compound	symmetry	system	theory	result
LiMgIn₂	P4/mmm, #123	wavelength: 225, thickness: 10	r2SCAN	CIELAB b* -4; C*ab 8; fraction of incident solar radiation absorbed by a flat surface 19 %; T_vis (daylight, 10 nm thick film) 29 %; spectral bandwidth of optical hyperbolicity 0.00 eV; polarization contrast in reflectance at 225 nm 3 points
layered LiTiO2	R-3m	wavelength: 633, thickness: 10	PBEsol	CIELAB b* 54; C*ab 59; fraction of incident solar radiation absorbed by a flat surface 52 %; T_vis (daylight, 10 nm thick film) 96 %; spectral bandwidth of optical hyperbolicity 1.60 eV; polarization contrast in reflectance at 633 nm 64 points
Mg₂TiRu₂	I4/mmm, #139	wavelength: 633, thickness: 10	PBEsol	CIELAB b* 6; C*ab 7; fraction of incident solar radiation absorbed by a flat surface 40 %; T_vis (daylight, 10 nm thick film) 17 %; spectral bandwidth of optical hyperbolicity 0.00 eV; polarization contrast in reflectance at 633 nm 4 points
PdTe₃Se₂	P3̄m1, #164	wavelength: 633, thickness: 10	r2SCAN	CIELAB b* 2; C*ab 2; fraction of incident solar radiation absorbed by a flat surface 24 %; T_vis (daylight, 10 nm thick film) 15 %; spectral bandwidth of optical hyperbolicity 0.00 eV; polarization contrast in reflectance at 633 nm 2 points